MS0 gives RhSrCl₆ (space group R3̄m) a density of states within about 0.2 eV of the Fermi energy of 0.596 states/eV per atom, a spin polarization around the Fermi energy of -99.74 % and a largest local spin magnetic moment μ_spin of 0.565 μB.

optB88-vdW gives Ag₂Al (space group I4/mmm) a density of states within about 0.2 eV of the Fermi energy of 0.250 states/eV per atom and an average vF of 11.16 10⁵ m/s.

HSE06 predicts that CuNbTi₂ (space group Fm3̄m) (at the lattice parameters of Ti₂NbPd) has a density of states within about 0.2 eV of the Fermi energy of 0.814 states/eV per atom and an average vF of 2.965 10⁵ m/s.

r²SCAN predicts that Mo₃Si₂ (space group P4/mbm) (at the lattice parameters of Nb₃Si₂) (remark: doubtful: the average over energy may be far from the value at the Fermi level itself, and can even change the other way) has a density of states within about 0.2 eV of the Fermi energy of 0.661 states/eV per atom.

optB86b-vdW predicts that NbW₂Ta₂ (space group I4mm) has a density of states within about 0.2 eV of the Fermi energy of 0.864 states/eV per atom.

BEEF-vdW gives SnMoScN (space group P6̄m2) a density of states within about 0.2 eV of the Fermi energy of 0.439 states/eV per atom.

GW (G0W0 from PBEsol) gives InRu₂Nb (space group Fm3̄m) a density of states within about 0.2 eV of the Fermi energy of 0.069 states/eV per atom.

LDA predicts that V5Cr (space group P4/mmm) (on the lattice of Ta5Cr) (remark: doubtful) has a density of states within about 0.2 eV of the Fermi energy of 1.915 states/eV per atom, a spin polarization around the Fermi energy of -21.29 % and a largest local spin magnetic moment μ_spin of 2.250 μB.

PBEsol+D3(BJ) gives Si2CGe (space group R3m) a density of states within about 0.2 eV of the Fermi energy of 0.162 states/eV per atom.

LDA gives Mo₃Nb (space group P4/mmm) a density of states within about 0.2 eV of the Fermi energy of 0.501 states/eV per atom, an average vF of 7.338 10⁵ m/s, an arithmetic mean of the Voigt and Reuss shear moduli of 115.2 GPa, a VRH-averaged elastic modulus E of 301.9 GPa, an elastic constant C11 of 411.4 GPa and an elastic constant C12 of 227.9 GPa.

PBEsol gives IrCu3Ag2 (space group P-3m1) a density of states within about 0.2 eV of the Fermi energy of 0.536 states/eV per atom, an arithmetic mean of the Voigt and Reuss shear moduli of 63.30 GPa, a VRH-averaged elastic modulus E of 169.4 GPa, an elastic constant C11 of 297.2 GPa, an elastic constant C12 of 135.1 GPa and an elastic constant C13 of 109.6 GPa.

rSCAN predicts that Cu3Au-type Ni₃Mn (+1.6% equibiaxial strain in (001), other strain components zero) has a density of states within about 0.2 eV of the Fermi energy of 0.518 states/eV per atom, an average vF of 4.510 10⁵ m/s, a spin polarization around the Fermi energy of -33.06 % and a largest local spin magnetic moment μ_spin of 3.661 μB. Measurements on unstrained Ni3Mn (Cu3Au type, ordered, Pm-3m) find an ordered moment of 3.18 μB (for Mn, 298 K, neutron diffraction).